Computed values

Li2Y14SnSi15 (Pmm2), treated as non-magnetic by r2SCAN meta-GGA -> formation energy -0.81 eV per atom
Ni5SnO8 (Cmmm) by r²SCAN+U -> calculated least direct gap 2.01 eV
Fe2NiPt2Al (P2/m), (001)-oriented surface by r2SCAN meta-GGA -> work function 4.79 eV
Mg(CN)2 (P-43m) by GW (G0W0@r²SCAN) -> calculated band gap 11.18 eV
ZnTiN2 (P21), (001) surface by r²SCAN+rVV10 -> surface energy 1.83 J/m²
B2AsP (I-42d), H at an interstitial site by r²SCAN+rVV10, against HSE06's band edges -> defect's deepest level, from the nearer band edge 0.80 eV, defect's donor level, below the conduction-band bottom 0.80 eV, defect's acceptor level, above the valence-band top 1.06 eV, formation energy of interstitial H⁺ at the valence-band top 2.31 eV
MgBe2(PO4)2 (P2_1/c) by r2SCAN meta-GGA -> formation energy -2.76 eV per atom
ZrGe2 (Cmcm), (021)-oriented surface, slab: large by r2SCAN meta-GGA -> adsorption energy of H by r2SCAN -0.19 eV